Computed values

Crystal; Symmetry; Functional; Magnetic moment [μB per atom]
CeCo3B2; P6/mmm; DFT (PBE); 0.0
FeP2O6; C2/c; r2SCAN+U; 0.0
NaCo4S5; P-6m2; DFT (r2SCAN); 0.0
Mn4SnTe5; I4/mmm; r2SCAN+rVV10; 0.0
NaRuWO6; F-43m; DFT (r2SCAN); 0.0
MnPd2F6; P42/mnm; r2SCAN+U; 0.0
NaCuV2O6; I222; DFT (PBEsol); 0.0
Li2Ba2MnO4F3; P-421m; DFT (r2SCAN); 0.0